V migration by the vacancy mechanism in Ti2N [P42/mnm] (on Ti's site, paired with a vacancy of Ti) was studied in optB86b-vdW on r2SCAN geometries, where its m_V at the TS equals 0.45 μ_B.

Within r2SCAN meta-GGA, a vanadium atom occupying a tantalum lattice site in NTa2 [P-31m] is found to have a V magnetic moment of 0.64 μ_B, a relaxation volume ΔV_rel of -3.6 Å³ and a d_min(V-N) of 2.08 Å.

A vanadium atom occupying a copper lattice site in Al2Cu [I4/mcm] was studied in PBEsol on r2SCAN geometries, where its V magnetic moment equals 0.62 μ_B.

Within PBEsol on r2SCAN geometries, V on Nb's site in NbB2 [P6/mmm] is found to have a V magnetic moment of 0 μ_B.

Vacancy-mediated vanadium diffusion in B2Ta [P6/mmm] (replacing tantalum, with a tantalum-site vacancy as its partner) was studied in optB86b-vdW on r2SCAN geometries, where its magnetic moment of V in the lowest-energy state equals 0.19 μ_B.